When Sc$_2$CO (space group R-3m) is calculated with HSE06 (remark: or more), the least vertical distance from the electrons' band to the next, near its edge, in HSE06 is 3 eV.
We ran HSE06 on Na2HgSiO4 (space group I-4) (remark: or more) and found that its least vertical distance from the electrons' band to the next, near its edge, in HSE06 is 3 eV.
When Ag2BeSiO4 (space group C2221) is calculated with HSE06 (remark: or more), the least vertical distance from the electrons' band to the next, near its edge, in HSE06 is 3 eV.